Ce$_6$Mg$_{23}$Ge [No. 225] by r²SCAN -> reflectance (450 nm) 63 %, reflectance (550 nm) 59 %, reflectance (633 nm) 61 %, reflectance (650 nm) 61 %
LaNi$_6$Sn$_6$ [No. 71] by r²SCAN -> reflectance (450 nm) 46 %, reflectance (550 nm) 47 %, reflectance (633 nm) 51 %, reflectance (650 nm) 52 %
MgCu$_4$Al$_3$ [No. 123] by r²SCAN -> reflectance (450 nm) 74 %, reflectance (550 nm) 72 %, reflectance (633 nm) 69 %, reflectance (650 nm) 69 %
Pd15ZnBi4 [P4/mmm] by r²SCAN -> reflectance (450 nm) 65 %, reflectance (550 nm) 66 %, reflectance (633 nm) 67 %, reflectance (650 nm) 66 %
Zr$_3$Sn [No. 63] by r²SCAN -> reflectance (450 nm) 50 %, reflectance (550 nm) 53 %, reflectance (633 nm) 54 %, reflectance (650 nm) 54 %
Cu6Zn6In [Immm] by r²SCAN -> reflectance (450 nm) 76 %, reflectance (550 nm) 80 %, reflectance (633 nm) 80 %, reflectance (650 nm) 80 %
SrMg2Cu2 [I4/mmm] by r²SCAN -> reflectance (450 nm) 61 %, reflectance (550 nm) 79 %, reflectance (633 nm) 81 %, reflectance (650 nm) 80 %
In$_3$Ga$_9$Al$_2$ [No. 71] by r²SCAN -> reflectance (450 nm) 88 %, reflectance (550 nm) 88 %, reflectance (633 nm) 87 %, reflectance (650 nm) 87 %